DFT results

Calculations on tetragonal Cs2CaI4 (space group I4/mmm) with LDA (remark: doubtful: it includes the strain energy of another functional's geometry) yield a ΔHf of -1.87 eV/atom.

Calculations on tetragonal MgCd2ZnSe4 (space group P-42m) with PET-OMAD-S (machine-learned potential) yield a cell volume per atom of 26.1 Å^3/atom.

With LDA, we obtain for Ga2S2Te (space group Cc) a frequency of the lowest Γ-point optical mode (negative values denote imaginary frequencies) of 51.27 cm-1.

With AM05, we obtain for LiIn3 (space group I4/mmm) a frequency of the lowest Γ-point optical mode (negative values denote imaginary frequencies) of 72.36 cm-1.